First-principles data

SiOCH, modeled as methylated amorphous SiO₂ with 2.8 Si-CH₃ and 1.4 OH per nm², reaction acetone → C3H6O(CH3)* (in which the surface's Si-C bond parts, with what it took from the surface in brackets), cell footprint 1.45 nm², gas pressure set to 10 Pa by transition-state theory on ωB97M-V//r2SCAN+rVV10 (remark: r2SCAN+rVV10 missed its lab check on sticking probabilities; one patch of a glass that a learned potential made; the slab may have a lower form; with estimated vibrations) => log k (base 10, k in s⁻¹) for the surface reaction from the adsorbed state at 250 °C -18.3